Computed values

r²SCAN predicts that NaAsS2 (C2/c) has a magnetic moment of 0.0 μB per atom.
r2SCAN+rVV10 predicts that trigonal ZnBaI (P-3m1) has a magnetic moment of 0.0 μB per atom.